W (110), bare, reaction Hf(NMe2)4 → Hf(NMe2)3* + NMe2* (Hf(NMe2)4 = tetrakis(dimethylamido)hafnium) at a full inhibitor layer of iodoethane (bound by EtI → C2H4* + I* + ½ H2; 2.7 per nm²), less one molecule per cell,, supercell area 1.48 nm², p_gas = 10 Pa by transition-state theory on rev-vdW-DF2//r2SCAN+rVV10 (remark: not checked against measurements; from a constrained structure, not a true saddle; the inhibitors move aside, over an unknown barrier; the reference layer relaxed to a lower form; with estimated vibrations) -> common logarithm of the forward reaction rate coefficient (per second, from the adsorbed state) at 250 °C -0.4
a-SiO2 slab with 4.1 surface OH per nm², reaction O-H* + Ru(EtCp)2 → O-Ru(EtCp)* + EtCpH (Ru(EtCp)2 = bis(ethylcyclopentadienyl)ruthenium) at a full inhibitor layer of trimethoxy(propyl)silane (bound by Si(nPr)(OMe)3 + H* → SiC5H13O2* + CH4O; 2.8 per nm²), supercell area 1.45 nm², p_gas = 10 Pa by transition-state theory on ωB97M-V//r2SCAN+rVV10 (remark: not checked against measurements; from a constrained structure, not a true saddle; one patch of a glass that a learned potential made; the slab has a lower form; with estimated vibrations) -> common logarithm of the forward reaction rate coefficient (per second, from the adsorbed state) at 250 °C -54.6